Simulation summary

hexagonal PdAu$_3$Cu$_2$In$_3$ in P$\bar{6}$2m, (10$\bar{1}$0)-oriented surface, thickness t = 13.2 Å by vdW-DF3-opt1 → E$_{vac}$ − E$_F$ 4.94 eV
cubic MgIn$_2$Se$_4$ in Fd$\bar{3}$m, antimony substitutional on selenium, dopant: Sb, 3.12% by HSEsol → net spin magnetisation per cell 1 μB, maximum site-projected spin moment 0.355 μB
monoclinic LaFe$_4$Al$_8$ in C2/m, zinc substitutional on aluminum (10-fold site), 1 out of 16 by vdW-DF-C09 → electronic density of states near the Fermi level (within about 0.4 eV) 0.642 states/eV per atom, spin polarisation near the Fermi level -31.42 %, net spin magnetisation per cell 11.77 μB, maximum site-projected spin moment 1.569 μB
SrPtCuAl5 in Imm2, (010) surface, 14.6 Å film by HSE06 → E$_{vac}$ − E$_F$ 3.84 eV
tetragonal SiO$_2$ in I$\bar{4}$2d by DD-r²SCANH → calculated maximum gap around the Fermi energy 10.81 eV, calculated energy separation between the highest filled and lowest empty states 10.81 eV [measured: SiO2 (phase not stated): band gap = 9.0 eV (300 K)]
orthorhombic Ta$_2$AuAl in Immm, platinum substitutional on gold, 1 out of 9 by PBEsol (remark: doubtful: it relaxed to a cell whose proportions differ from the given one's by over 8%) → substitutional energy -0.91 eV
tetragonal LaPdGa$_2$Al$_4$ in P4/mmm, neutral gallium vacancy, 32 atoms per supercell by PBEsol → electronic density of states near the Fermi level (within about 0.4 eV) 0.289 states/eV per atom
trigonal IrPt$_2$ in P$\bar{3}$m1, (10$\bar{1}$0)-oriented surface, thickness t = 21.5 Å by vdW-DF-cx (remark: doubtful: it includes the strain energy of another functional's geometry) → γ$_{surf}$ 2.52 J/m^2
monoclinic Mg$_2$Zn$_2$SnHg$_3$Te$_8$ in C2 by HSE06 (remark: doubtful: it includes the strain energy of another functional's geometry) → enthalpy of mixing ΔH$_{mix}$ from the I$\bar{4}$2m end members MgZnHg$_2$Te$_4$ and MgZnSn$_2$Te$_4$ 10.63 meV atom⁻¹
triclinic Hg$_2$Zn$_4$S$_3$Se$_3$ in P1, neutral zinc vacancy (site 1 of 4), 24-atom cell, μ$_i$ = μ$_i$(pure element) by TM (remark: doubtful: it includes the strain energy of another functional's geometry) → defect formation enthalpy ΔH$_f$ 3.14 eV
rhombohedral Mg$_2$InCr$_3$S$_8$ in R$\bar{3}$m, silver substitutional on magnesium, 1 out of 4 by r2SCAN (remark: not the ground state) → net spin magnetisation per cell 17 μB, maximum site-projected spin moment 2.911 μB
triclinic Ba$_9$In$_4$N in P$\bar{1}$, bismuth substitutional on indium, 1 out of 8 by r2SCAN → lattice constant a 5.943 Å, unit-cell edge length b 10.39 Å, lattice parameter c 10.43 Å, average distance from the impurity site to the 10 nearest atoms 3.830 Å, relative change in volume per atom 0.350 %
rhombohedral LiSmTe$_2$ in R$\bar{3}$m by v2-sregTM → net spin moment 1.27 μB/atom
tetragonal Rh$_8$Ni in I4/mmm, (110)-oriented surface, thickness t = 11.3 Å by HSE03 → electronic density of states near the Fermi level (within about 0.2 eV) 1.135 states/eV per atom
tetragonal Yb$_2$CdS$_4$ in I4$_1$/amd, neutral sulfur vacancy, 28 atoms per supercell by r2SCAN → average outward relaxation of the first-neighbor shell around the defect 0.445 Å, largest host-atom relaxation distance 1.002 Å
orthorhombic CaZnIn$_4$ in Cmcm, (110)-oriented surface, thickness t = 13.0 Å by PBEsol → E$_{vac}$ − E$_F$ 3.65 eV